Relaxed structures from a DFT study of these cases:
- an N dangling bond (backed by three Ga) with S in place of the N near the interface of SiO2 on the polar faces of GaN
- an N dangling bond (backed by three Ga) near the interface of SiO2 on the polar faces of GaN

They can include metastable forms and reference structures, such as a clean host or a free molecule. Learned potentials proposed many of the starting structures, and made any amorphous part.

A periodic cell (Ga79H5N74O73SSi33, charge +1, net moment 1 μB), relaxed in HSE06:
265
Lattice="11.4786 0 0 -0.4415 11.4701 0 0.483 -0.349 25.1699" pbc="T T T"
S 7.195 2.016 0.408
N 2.327 8.859 0.42
N 8.515 7.219 0.536
N 4.595 11.114 0.576
N 9.46 4.24 0.723
N 0.175 6.506 0.729
N 5.435 8.054 0.687
N 6.303 5.033 0.837
N 3.267 5.759 0.763
N 10.733 9.584 0.839
N 7.736 10.362 0.818
N 1.916 0.464 0.857
N 10.36 1.202 0.905
N 4.102 2.764 0.935
N 1.036 3.486 0.871
Ga 4.074 9.371 1.223
Ga 3.745 0.912 1.343
Ga 1.915 7.093 1.29
Ga 10.308 7.759 1.278
Ga 7.24 8.562 1.333
Ga 1.051 10.098 1.335
Ga 6.745 0.05 1.399
Ga 11.188 4.782 1.403
Ga 8.102 5.475 1.355
Ga 0.603 1.715 1.513
Ga 9.109 2.497 1.479
Ga 5.818 3.332 1.55
Ga 2.768 4.023 1.476
Ga 5.007 6.3 1.454
Ga 9.468 10.911 1.488
N 4.112 9.345 3.217
N 6.771 0.146 3.331
N 3.703 0.922 3.319
N 11.179 4.75 3.346
N 8.098 5.523 3.306
N 1.926 7.073 3.263
N 10.281 7.797 3.256
N 7.214 8.56 3.28
N 1.048 10.089 3.287
N 0.607 1.699 3.427
N 8.985 2.469 3.4
N 5.878 3.24 3.441
N 2.789 4.004 3.391
N 5.005 6.298 3.364
N 9.436 10.868 3.41
Ga 0.149 6.55 3.934
Ga 1.937 0.398 3.973
Ga 10.316 1.183 4.041
Ga 7.208 1.935 3.99
Ga 4.1 2.702 4.025
Ga 1.023 3.491 4.024
Ga 9.413 4.268 4.006
Ga 6.343 5.037 4.019
Ga 3.233 5.797 3.984
Ga 8.538 7.297 3.967
Ga 5.439 8.093 3.955
Ga 2.372 8.84 3.951
Ga 10.765 9.566 3.957
Ga 7.661 10.34 3.981
Ga 4.557 11.108 3.967
N 1.916 0.398 5.919
N 7.192 1.936 5.926
N 1.017 3.477 5.943
N 9.394 4.262 5.937
N 6.326 5.024 5.947
N 3.246 5.781 5.915
N 0.147 6.54 5.893
N 8.526 7.299 5.915
N 5.446 8.075 5.91
N 2.371 8.846 5.902
N 10.766 9.575 5.903
N 7.653 10.343 5.925
N 4.563 11.109 5.919
N 10.306 1.179 5.975
N 4.097 2.71 5.96
Ga 8.955 2.465 6.547
Ga 1.925 7.057 6.526
Ga 6.774 0.151 6.569
Ga 3.669 0.909 6.567
Ga 0.615 1.686 6.581
Ga 5.879 3.232 6.567
Ga 2.769 4.01 6.576
Ga 11.171 4.748 6.555
Ga 8.076 5.529 6.614
Ga 5.002 6.293 6.591
Ga 10.292 7.811 6.554
Ga 7.208 8.569 6.588
Ga 4.13 9.333 6.588
Ga 1.034 10.099 6.585
Ga 9.433 10.835 6.556
N 1.942 7.056 8.445
N 6.779 0.15 8.518
N 3.657 0.911 8.508
N 0.623 1.677 8.53
N 8.934 2.462 8.468
N 5.861 3.238 8.505
N 2.733 4.02 8.506
N 11.157 4.725 8.488
N 5.004 6.284 8.543
N 10.279 7.808 8.498
N 7.213 8.568 8.542
N 9.449 10.82 8.497
N 8.049 5.519 8.566
N 4.143 9.327 8.551
N 1.031 10.102 8.554
Ga 10.283 1.182 9.022
Ga 0.173 6.531 9.018
Ga 7.178 1.957 9.137
Ga 4.065 2.737 9.068
Ga 9.387 4.228 9.14
Ga 2.349 8.806 9.149
Ga 4.561 11.144 9.13
Ga 1.923 0.404 9.237
Ga 0.991 3.468 9.2
Ga 6.278 4.994 9.249
Ga 3.229 5.782 9.188
Ga 8.528 7.294 9.208
Ga 5.476 8.037 9.215
Ga 10.761 9.553 9.215
Ga 7.688 10.353 9.172
N 10.244 1.191 10.895
N 3.997 2.764 10.946
N 0.23 6.528 10.88
N 7.132 1.962 11.08
N 9.366 4.21 11.073
N 3.237 5.772 11.104
N 2.387 8.807 11.091
N 7.751 10.377 11.113
N 4.543 11.159 11.101
N 0.906 3.437 11.215
N 8.52 7.276 11.178
N 5.493 8.058 11.225
N 10.796 9.492 11.24
N 1.94 0.412 11.288
N 6.225 4.96 11.253
Ga 4.14 9.351 11.475
Ga 11.111 4.851 11.617
Ga 6.808 0.166 11.697
Ga 3.759 1.055 11.743
Ga 0.444 1.579 11.701
Ga 8.93 2.42 11.667
Ga 5.726 3.124 11.723
Ga 10.356 7.602 11.678
Ga 9.547 10.913 11.679
Ga 2.728 4.005 11.79
Ga 8.027 5.455 11.77
Ga 1.905 7.007 11.788
Ga 7.279 8.626 11.879
Ga 1.099 10.036 11.91
Ga 4.923 6.273 11.963
O 10.622 6.047 13.066
O 10.95 0.321 13.181
O 4.864 2.036 13.198
H 2.745 3.929 13.317
H 1.683 6.925 13.298
O 6.631 -0.173 13.429
O 8.934 1.978 13.422
O 8.179 5.306 13.557
O 1.447 9.722 13.647
O 7.407 8.942 13.667
O 4.794 6.377 13.785
Si 9.813 0.917 14.247
Si 9.595 5.57 14.248
Si 7.063 10.353 14.387
O 8.481 11.118 14.739
Si 4.928 2.396 14.806
O 6.032 3.6 14.884
O 3.144 8.047 14.929
Si 2.355 9.455 14.931
O 3.514 10.603 14.939
O 10.125 4.233 14.956
Si 3.921 6.645 15.116
O 3.481 2.885 15.329
O 2.808 5.457 15.29
O 9.599 6.799 15.3
O 10.57 1.663 15.461
O 5.387 1.161 15.726
O 0.958 3.484 15.667
O 6.081 10.217 15.682
Si 10.873 3.187 15.927
Si 2.467 4.005 15.907
Si 4.711 11.04 15.944
O 7.348 5.784 16.044
Si 6.752 4.263 16.177
O 1.473 9.528 16.267
O 4.767 6.734 16.538
Si 8.484 6.892 16.451
O 7.878 3.245 16.709
O 8.109 8.457 16.669
O 10.421 9.781 16.818
O 5.601 4.395 17.315
O 10.328 3.324 17.464
O 2.584 4.121 17.492
Si 0.416 9.499 17.453
Si 8.95 9.592 17.475
O 4.212 10.745 17.454
O 8.048 10.92 17.668
Si 5.251 5.889 17.855
O 9.083 6.428 17.88
Si 8.804 3.158 18.042
O 0.477 8.069 18.23
O 0.81 10.676 18.502
O 6.576 6.375 18.703
O 8.562 1.769 18.811
Si 2.718 4.85 18.901
O 4.042 5.786 18.921
Si 4.83 -0.197 18.965
Si 7.955 0.285 18.964
O 9.318 9.15 18.997
O 6.361 0.287 19.114
O 8.337 4.308 19.095
Si 8.108 5.913 19.067
O 3.908 1.126 19.185
O 1.443 5.78 19.237
Si 0.948 7.28 19.561
O 2.863 3.614 19.918
Si 1.091 -0.193 19.99
O 1.467 1.378 20.043
O 3.985 10.058 19.99
Si 2.951 2.03 20.128
O 2.191 8.083 20.214
Si 9.344 10.058 20.34
O 8.069 11.036 20.313
O 8.571 6.548 20.476
O 10.622 11.028 20.487
O 11.19 7.149 20.616
Si 2.812 9.4 20.906
O 1.653 10.527 21.019
Si 9.735 7.342 21.272
O 9.376 8.911 21.465
O 3.588 1.956 21.608
O 5.387 0.015 22.291
O 3.211 8.962 22.44
Si 4.606 1.348 22.638
O 9.702 6.76 22.814
O 5.854 2.322 23.115
O 5.693 8.918 23.372
O 11.162 4.606 23.543
O 1.181 7.604 23.492
O 9.878 2.286 23.582
O 2.419 4.956 23.608
O 7.368 11.105 23.642
O 5.018 4.303 23.691
O 8.51 4.529 23.669
O 7.011 6.505 23.7
O 1.13 1.183 23.754
O 4.388 6.785 23.76
Si 2.286 8.709 23.765
O 9.931 10.634 23.848
Ga 5.621 10.665 23.755
O 3.705 0.935 23.942
Ga 0.87 5.875 23.946
O 8.291 8.575 23.86
O 1.589 10.176 23.888
Si 8.616 7.012 23.967
Ga 10.857 0.89 24.096
Si 9.906 3.797 24.071
Ga 6.766 4.514 24.079
Si 5.762 7.557 24.105
Si 3.848 5.308 24.159
Si 8.462 10.127 24.21
Si 2.286 0.244 24.28
H 1.529 3.091 25.019
H 11.165 9.355 24.994
H 4.649 2.466 25.093

A periodic cell (Ga79H5N74O73SSi33), relaxed in HSE06:
265
Lattice="11.4786 0 0 -0.4415 11.4701 0 0.483 -0.349 25.1699" pbc="T T T"
N 2.309 8.86 0.447
S 7.212 1.977 0.475
N 8.478 7.195 0.518
N 4.589 11.102 0.593
N 9.435 4.222 0.717
N 0.141 6.513 0.737
N 5.422 8.035 0.693
N 6.247 4.938 0.765
N 3.228 5.763 0.752
N 10.722 9.578 0.838
N 7.732 10.344 0.827
N 1.922 0.469 0.859
N 10.368 1.199 0.919
N 1.019 3.488 0.868
N 4.09 2.752 0.978
Ga 4.069 9.351 1.216
Ga 8.028 5.435 1.276
Ga 1.891 7.091 1.287
Ga 10.264 7.751 1.263
Ga 7.22 8.538 1.315
Ga 1.042 10.103 1.322
Ga 6.735 0.013 1.411
Ga 3.746 0.898 1.353
Ga 11.157 4.78 1.382
Ga 5.003 6.247 1.387
Ga 0.61 1.713 1.51
Ga 9.116 2.489 1.495
Ga 2.757 4.027 1.457
Ga 9.461 10.906 1.484
Ga 5.808 3.298 1.587
N 4.1 9.333 3.224
N 6.761 0.125 3.35
N 3.694 0.907 3.338
N 11.161 4.743 3.338
N 8.07 5.506 3.271
N 4.994 6.277 3.33
N 1.908 7.065 3.268
N 10.26 7.79 3.253
N 7.201 8.548 3.276
N 1.033 10.085 3.286
N 0.602 1.692 3.431
N 8.981 2.457 3.42
N 2.774 3.996 3.388
N 9.426 10.86 3.413
N 5.866 3.218 3.477
Ga 0.131 6.543 3.918
Ga 8.516 7.275 3.941
Ga 5.424 8.07 3.928
Ga 2.358 8.833 3.94
Ga 10.752 9.555 3.946
Ga 1.927 0.388 3.97
Ga 10.312 1.173 4.038
Ga 7.203 1.916 3.992
Ga 4.08 2.691 4.024
Ga 1.008 3.489 4.012
Ga 9.391 4.268 3.986
Ga 6.328 5.028 4.002
Ga 3.225 5.79 3.962
Ga 7.653 10.32 3.976
Ga 4.547 11.09 3.97
N 1.905 0.389 5.923
N 7.184 1.923 5.934
N 1.004 3.471 5.94
N 9.38 4.257 5.929
N 6.313 5.016 5.942
N 3.236 5.774 5.905
N 0.135 6.533 5.888
N 8.513 7.287 5.904
N 5.434 8.062 5.9
N 2.359 8.839 5.9
N 10.756 9.566 5.901
N 7.645 10.33 5.928
N 4.554 11.098 5.929
N 10.298 1.169 5.979
N 4.082 2.701 5.967
Ga 8.947 2.459 6.536
Ga 11.158 4.742 6.54
Ga 1.914 7.049 6.511
Ga 10.278 7.801 6.54
Ga 9.424 10.824 6.549
Ga 6.766 0.139 6.564
Ga 3.659 0.899 6.562
Ga 0.606 1.68 6.572
Ga 5.869 3.224 6.554
Ga 2.757 4.006 6.564
Ga 8.062 5.521 6.601
Ga 4.991 6.284 6.578
Ga 7.196 8.555 6.573
Ga 4.121 9.319 6.578
Ga 1.023 10.089 6.577
N 1.933 7.05 8.437
N 6.772 0.142 8.52
N 3.649 0.903 8.51
N 0.615 1.671 8.527
N 8.928 2.456 8.463
N 5.852 3.231 8.5
N 2.724 4.015 8.501
N 11.148 4.719 8.481
N 4.995 6.277 8.538
N 10.269 7.802 8.492
N 7.204 8.56 8.536
N 9.441 10.812 8.496
N 8.039 5.513 8.561
N 4.134 9.318 8.55
N 1.022 10.095 8.552
Ga 10.275 1.176 9.011
Ga 0.164 6.525 9.003
Ga 7.171 1.951 9.127
Ga 4.057 2.731 9.058
Ga 9.378 4.222 9.128
Ga 2.339 8.799 9.141
Ga 4.554 11.136 9.122
Ga 1.914 0.397 9.229
Ga 0.982 3.463 9.188
Ga 6.269 4.987 9.239
Ga 3.22 5.777 9.178
Ga 8.518 7.288 9.199
Ga 5.468 8.029 9.206
Ga 10.754 9.546 9.207
Ga 7.68 10.344 9.164
N 10.238 1.186 10.887
N 3.991 2.761 10.94
N 0.224 6.524 10.868
N 7.128 1.958 11.073
N 9.359 4.207 11.064
N 3.23 5.769 11.099
N 2.378 8.803 11.088
N 7.745 10.371 11.11
N 4.538 11.153 11.101
N 0.9 3.432 11.207
N 6.218 4.957 11.249
N 8.513 7.273 11.174
N 5.488 8.054 11.222
N 10.793 9.488 11.242
N 1.934 0.408 11.284
Ga 4.133 9.344 11.464
Ga 11.105 4.845 11.602
Ga 6.803 0.162 11.691
Ga 3.752 1.051 11.731
Ga 0.438 1.576 11.694
Ga 8.925 2.416 11.656
Ga 5.721 3.12 11.715
Ga 10.351 7.598 11.666
Ga 9.542 10.91 11.67
Ga 2.72 4.001 11.781
Ga 8.022 5.451 11.762
Ga 1.897 7.003 11.779
Ga 7.273 8.623 11.878
Ga 1.097 10.035 11.915
Ga 4.915 6.27 11.956
O 10.623 6.041 13.053
O 10.956 0.328 13.173
O 4.87 2.045 13.195
H 2.735 3.928 13.309
H 1.673 6.935 13.291
O 6.641 -0.159 13.428
O 8.943 1.988 13.416
O 8.183 5.298 13.55
O 7.398 8.948 13.668
O 1.463 9.754 13.658
O 4.783 6.385 13.779
Si 9.821 0.926 14.239
Si 9.599 5.572 14.239
Si 7.067 10.363 14.387
O 8.492 11.123 14.728
Si 4.94 2.411 14.801
O 6.042 3.618 14.874
O 3.136 8.058 14.925
Si 2.367 9.477 14.945
O 10.135 4.244 14.959
O 3.536 10.614 14.957
Si 3.914 6.656 15.113
O 3.491 2.898 15.32
O 2.804 5.465 15.291
O 9.604 6.814 15.275
O 10.576 1.673 15.454
O 5.404 1.182 15.725
O 0.966 3.488 15.673
O 6.097 10.239 15.691
Si 10.88 3.195 15.928
Si 2.476 4.011 15.913
O 7.353 5.815 16.024
Si 4.727 11.063 15.964
Si 6.761 4.291 16.163
O 1.503 9.558 16.292
Si 8.498 6.917 16.435
O 4.765 6.75 16.53
O 7.889 3.275 16.698
O 8.158 8.489 16.663
O 10.466 9.833 16.841
O 5.61 4.416 17.299
O 10.334 3.33 17.463
O 2.607 4.116 17.494
Si 0.458 9.558 17.493
Si 8.993 9.62 17.485
O 4.233 10.783 17.475
O 8.083 10.943 17.674
Si 5.252 5.906 17.848
O 9.095 6.434 17.857
Si 8.805 3.178 18.039
O 0.503 8.129 18.274
O 0.862 10.754 18.522
O 6.584 6.399 18.677
O 8.559 1.791 18.808
Si 2.727 4.847 18.907
O 4.048 5.792 18.913
Si 4.861 -0.201 19.006
Si 7.988 0.294 18.981
O 9.357 9.176 19.004
O 6.399 0.26 19.14
O 8.34 4.332 19.085
Si 8.115 5.939 19.051
O 1.442 5.781 19.201
O 3.961 1.127 19.254
Si 0.967 7.28 19.576
O 2.875 3.623 19.927
Si 1.162 -0.172 20.045
O 4.01 10.022 19.983
O 1.598 1.374 20.23
Si 3.079 2.063 20.25
O 2.239 8.036 20.22
O 8.129 11.06 20.323
O 8.579 6.595 20.44
Si 9.404 10.079 20.353
O 10.673 11.062 20.492
O 11.207 7.127 20.628
Si 2.854 9.358 20.92
O 1.672 10.454 21.034
Si 9.745 7.341 21.28
O 9.441 8.923 21.466
O 3.873 2.137 21.645
O 5.302 0.014 22.325
O 3.241 8.904 22.438
Si 4.804 1.469 22.76
O 9.644 6.722 22.794
O 6.031 2.276 23.41
O 5.731 8.94 23.4
O 1.138 7.664 23.524
O 9.897 2.275 23.568
O 4.945 4.493 23.572
O 11.078 4.648 23.554
O 2.349 5.045 23.597
O 8.392 4.427 23.692
O 6.977 6.551 23.665
Ga 5.632 10.689 23.731
O 7.387 11.12 23.651
O 1.152 1.18 23.752
O 4.274 6.924 23.83
O 8.363 8.593 23.849
Si 2.32 8.7 23.776
Ga 0.796 5.921 23.945
Si 8.54 7.005 23.939
O 1.705 10.209 23.878
O 9.946 10.647 23.869
O 3.727 1.06 23.969
Ga 6.627 3.964 23.968
Ga 10.882 0.898 24.107
Si 9.839 3.787 24.056
Si 3.792 5.395 24.129
Si 5.747 7.552 24.093
Si 8.473 10.133 24.216
Si 2.35 0.285 24.27
H 1.516 3.088 25.016
H 11.15 9.348 24.993
H 4.652 2.426 25.133

A periodic cell (Ga79H5N74O73SSi33, charge +2), relaxed in HSE06:
265
Lattice="11.4786 0 0 -0.4415 11.4701 0 0.483 -0.349 25.1699" pbc="T T T"
S 7.173 2.002 0.379
N 2.331 8.825 0.391
N 8.522 7.209 0.521
N 4.583 11.109 0.567
N 9.448 4.221 0.686
N 3.29 5.691 0.696
N 0.179 6.47 0.691
N 5.434 8.029 0.652
N 6.286 5.014 0.789
N 10.725 9.554 0.839
N 7.726 10.346 0.814
N 1.89 0.424 0.863
N 10.339 1.177 0.898
N 1.02 3.451 0.86
N 4.078 2.726 0.964
Ga 4.075 9.359 1.203
Ga 1.91 7.066 1.267
Ga 10.317 7.731 1.281
Ga 7.238 8.549 1.336
Ga 1.04 10.061 1.347
Ga 6.733 0.036 1.401
Ga 3.719 0.872 1.371
Ga 11.177 4.752 1.393
Ga 8.11 5.46 1.351
Ga 5.005 6.29 1.44
Ga 0.579 1.683 1.523
Ga 9.092 2.477 1.466
Ga 5.806 3.301 1.542
Ga 2.743 3.977 1.487
Ga 9.459 10.885 1.497
N 1.929 7.043 3.228
N 10.28 7.769 3.246
N 4.11 9.323 3.194
N 6.763 0.13 3.324
N 3.69 0.895 3.328
N 11.17 4.728 3.328
N 8.087 5.503 3.284
N 4.998 6.276 3.336
N 7.209 8.538 3.271
N 1.043 10.06 3.287
N 0.596 1.675 3.427
N 8.973 2.45 3.382
N 5.87 3.226 3.425
N 2.778 3.985 3.387
N 9.43 10.844 3.409
Ga 0.147 6.524 3.931
Ga 2.373 8.814 3.945
Ga 1.924 0.372 3.986
Ga 10.303 1.163 4.045
Ga 7.2 1.919 3.993
Ga 4.093 2.68 4.028
Ga 1.01 3.468 4.028
Ga 9.405 4.246 4.003
Ga 6.335 5.018 4.019
Ga 3.229 5.774 3.984
Ga 8.535 7.277 3.966
Ga 5.433 8.073 3.953
Ga 10.758 9.542 3.964
Ga 7.653 10.322 3.986
Ga 4.551 11.084 3.972
N 1.908 0.379 5.921
N 7.185 1.921 5.92
N 1.01 3.46 5.939
N 9.387 4.246 5.926
N 6.32 5.008 5.938
N 3.243 5.763 5.906
N 0.146 6.522 5.881
N 8.521 7.281 5.905
N 5.441 8.055 5.899
N 2.368 8.825 5.889
N 10.76 9.557 5.9
N 7.646 10.326 5.921
N 4.558 11.09 5.915
N 10.296 1.163 5.971
N 4.091 2.693 5.955
Ga 1.922 7.039 6.528
Ga 6.768 0.135 6.575
Ga 3.663 0.891 6.572
Ga 0.606 1.669 6.587
Ga 8.948 2.45 6.552
Ga 5.873 3.217 6.572
Ga 2.763 3.993 6.58
Ga 11.165 4.731 6.558
Ga 8.07 5.513 6.617
Ga 4.997 6.277 6.596
Ga 10.288 7.792 6.556
Ga 7.203 8.552 6.59
Ga 4.126 9.314 6.59
Ga 1.029 10.078 6.589
Ga 9.427 10.818 6.562
N 1.939 7.041 8.44
N 6.774 0.138 8.518
N 3.654 0.898 8.508
N 0.617 1.664 8.528
N 8.93 2.45 8.467
N 5.856 3.226 8.504
N 2.729 4.006 8.505
N 11.152 4.712 8.485
N 5 6.271 8.541
N 10.275 7.793 8.494
N 7.209 8.555 8.538
N 4.14 9.313 8.545
N 9.444 10.806 8.497
N 8.044 5.507 8.563
N 1.027 10.087 8.551
Ga 10.278 1.169 9.027
Ga 0.169 6.517 9.02
Ga 7.174 1.944 9.143
Ga 4.061 2.724 9.074
Ga 9.383 4.217 9.146
Ga 4.557 11.13 9.135
Ga 1.918 0.392 9.241
Ga 0.985 3.455 9.206
Ga 3.225 5.769 9.193
Ga 8.524 7.282 9.213
Ga 5.473 8.025 9.22
Ga 2.346 8.792 9.15
Ga 10.758 9.539 9.22
Ga 7.684 10.34 9.178
Ga 6.275 4.981 9.255
N 10.24 1.182 10.896
N 0.229 6.518 10.879
N 3.995 2.755 10.95
N 7.13 1.954 11.081
N 9.363 4.204 11.077
N 3.235 5.762 11.108
N 2.385 8.796 11.086
N 7.747 10.368 11.117
N 4.541 11.149 11.106
N 0.902 3.427 11.216
N 8.516 7.27 11.179
N 5.492 8.052 11.224
N 10.795 9.483 11.243
N 1.937 0.405 11.283
N 6.223 4.952 11.255
Ga 4.136 9.34 11.481
Ga 11.109 4.843 11.621
Ga 6.806 0.158 11.705
Ga 3.756 1.046 11.745
Ga 0.439 1.568 11.71
Ga 8.927 2.412 11.671
Ga 5.725 3.116 11.732
Ga 10.354 7.592 11.683
Ga 9.544 10.905 11.685
Ga 2.723 3.994 11.794
Ga 8.024 5.45 11.778
Ga 1.903 6.999 11.79
Ga 7.277 8.619 11.89
Ga 1.101 10.03 11.907
Ga 4.922 6.267 11.964
O 10.622 6.052 13.063
O 10.952 0.322 13.183
O 4.876 2.046 13.207
H 2.736 3.916 13.321
H 1.684 6.936 13.303
O 6.631 -0.168 13.439
O 8.938 1.981 13.426
O 8.179 5.32 13.566
O 1.49 9.748 13.639
O 7.403 8.947 13.677
O 4.805 6.398 13.783
Si 9.818 0.922 14.253
Si 9.599 5.581 14.253
Si 7.063 10.36 14.399
O 8.485 11.123 14.747
Si 4.946 2.413 14.814
O 6.05 3.617 14.896
O 3.161 8.07 14.942
Si 2.374 9.478 14.937
O 10.132 4.242 14.955
O 3.525 10.63 14.978
Si 3.937 6.666 15.116
O 3.498 2.904 15.335
O 2.822 5.479 15.282
O 9.614 6.812 15.303
O 10.581 1.674 15.46
O 5.407 1.185 15.744
O 0.973 3.5 15.66
O 6.089 10.234 15.703
Si 10.888 3.199 15.922
Si 2.48 4.027 15.896
Si 4.726 11.068 15.972
O 7.371 5.795 16.064
Si 6.771 4.273 16.189
O 1.468 9.558 16.259
O 4.791 6.748 16.537
Si 8.504 6.912 16.458
O 7.896 3.252 16.724
O 8.123 8.477 16.672
O 10.417 9.834 16.831
O 5.624 4.411 17.332
Si 0.417 9.549 17.445
O 10.354 3.343 17.463
O 2.597 4.155 17.483
Si 8.947 9.619 17.481
O 4.232 10.795 17.496
O 8.036 10.94 17.688
Si 5.28 5.911 17.856
O 9.108 6.46 17.892
Si 8.834 3.177 18.048
O 0.478 8.124 18.233
O 0.826 10.721 18.498
O 6.6 6.394 18.719
O 8.606 1.791 18.832
Si 2.731 4.903 18.878
O 4.065 5.819 18.92
Si 4.852 -0.128 18.998
Si 7.97 0.321 18.982
O 9.315 9.169 19.004
O 6.377 0.365 19.149
O 8.367 4.33 19.102
Si 8.136 5.933 19.073
O 3.919 1.187 19.236
O 1.464 5.842 19.216
Si 0.971 7.336 19.548
O 2.844 3.676 19.912
Si 1.086 -0.152 19.982
O 1.447 1.425 20.034
Si 2.918 2.095 20.118
O 4.022 10.149 20.064
O 2.215 8.146 20.202
Si 9.346 10.078 20.343
O 8.071 11.055 20.331
O 8.607 6.556 20.494
O 10.626 11.049 20.488
O 11.228 7.194 20.623
Si 2.815 9.46 20.907
O 1.657 10.587 21.023
Si 9.77 7.37 21.264
O 9.387 8.931 21.474
O 3.508 2.071 21.635
O 5.573 0.423 22.434
O 3.203 9.025 22.455
Si 4.476 1.509 22.712
O 9.775 6.8 22.828
O 5.107 4.227 23.396
O 1.252 7.529 23.439
O 5.599 8.944 23.394
O 5.353 2.799 23.483
O 11.203 4.532 23.506
O 2.437 4.875 23.538
O 9.859 2.24 23.564
O 8.565 4.496 23.556
O 4.561 6.595 23.649
O 7.376 11.091 23.63
O 7.073 6.514 23.659
Ga 5.614 10.728 23.745
O 1.1 1.164 23.757
O 8.237 8.578 23.84
Si 2.265 8.704 23.753
O 3.638 0.864 23.936
Ga 0.869 5.828 23.913
O 1.495 10.129 23.899
O 9.935 10.59 23.854
Si 9.929 3.752 24.035
Si 8.674 7.051 23.959
Ga 10.833 0.853 24.092
Ga 6.89 4.622 24.078
Si 3.823 5.255 24.128
Si 5.804 7.565 24.073
Si 8.458 10.12 24.215
Si 2.22 0.192 24.296
H 1.506 3.038 25.01
H 11.158 9.339 24.997
H 4.641 2.397 25.123
